We ran r²SCAN with HSE06's shift on amorphous C39B31H30 at 1.558 g/cm³ (remark: a learned potential made the glass; this method failed a lab check: refractive index) and found that its index of refraction at 633 nm is 2.977. When amorphous Ge50Si8Se42 is calculated with r²SCAN+rVV10 (remark: a learned potential made the glass), the density is 4.64 g cm⁻³. When Ga-In-Sn-O glass (cation ratio Ga:In:Sn = 56:34:10) is calculated with r²SCAN with HSE06's shift (remark: a learned potential made the glass), the index of refraction at 633 nm is 2.004. When amorphous Si74Ti21Ge5 oxide is calculated with r²SCAN (remark: a learned potential made the glass), the εs is 5.391. We ran r²SCAN+rVV10 on amorphous Hf51Al49 oxynitride with 34% N (remark: a learned potential made the glass) and found that its k_min(300 K) in the Cahill-Pohl model is 1.1 W/(m·K), its Cahill-Pohl minimum thermal conductivity at high temperature is 1.2 W/(m·K), its speed of sound (longitudinal) is 5.60 km/s and its shear wave speed is 3.00 km/s. We ran r²SCAN+rVV10 on amorphous In42Si30Mg14Zn14 oxide (remark: a learned potential made the glass) and found that its harmonic heat capacity at 100 K is 0.202 J g⁻¹ K⁻¹, its harmonic heat capacity at 150 K is 0.300 J g⁻¹ K⁻¹, its harmonic heat capacity at 200 K is 0.376 J g⁻¹ K⁻¹, its harmonic heat capacity at 250 K is 0.435 J g⁻¹ K⁻¹, its harmonic heat capacity at 300 K is 0.480 J g⁻¹ K⁻¹ and its harmonic heat capacity at 400 K is 0.542 J g⁻¹ K⁻¹. We ran r²SCAN on an oxygen-on-nitrogen antisite defect in SiNO glass (atomic ratio Si:N:O = 40:40:20) (site-averaged) (remark: the same calculation in HSE06 failed its lab check in oxides; a learned potential made the glass) and found that its (+1/0) thermodynamic transition level above the valence band edge is 2.29 eV, its (0/-1) thermodynamic transition level above the valence band edge is 1.43 eV and its (+1/-1) thermodynamic transition level above the valence band edge is 1.86 eV. We ran r²SCAN on non-crystalline Mo–Si–B (62 at.% Mo, 10 at.% Si and 28 at.% B) (remark: a learned potential made the glass) and found that its density is 8.46 g cm⁻³. We ran HSE06 on silicon substituting for hafnium in HfO glass (atomic ratio Hf:O = 33.3:66.7) (remark: this method failed its lab check; a learned potential made the glass) and found that its site-to-site spread (1σ) of the (+1/0) transition level above the valence band maximum is 0.32 eV and its site-to-site spread (1σ) of the (0/-2) transition level above the valence band maximum is 0.33 eV. We ran r²SCAN+rVV10 on La-Hf-Al-Zr-O-N glass (cation ratio La:Hf:Al:Zr = 29:26:24:21, N/(N+O) = 0.06) (remark: a learned potential made the glass) and found that its electronic dielectric constant εel is 4.16 and its ε(0) is 20.0. When amorphous Si48La32Mg20 oxide is calculated with a learned potential, the density is 4.000 g cm⁻³, the number of atoms per unit volume is 71.450 atoms/nm³ and the average coordination number of the cations is 5.242. When Hf-La-Sc-O-N glass (cation ratio Hf:La:Sc = 51:29:20, N/(N+O) = 0.5) is calculated with r²SCAN+rVV10 (remark: a learned potential made the glass), the k_min(300 K) in the Cahill-Pohl model is 0.83 W/(m·K), the Cahill-Pohl minimum thermal conductivity at high temperature is 0.91 W/(m·K), the speed of sound (longitudinal) is 4.81 km/s and the shear wave speed is 2.44 km/s.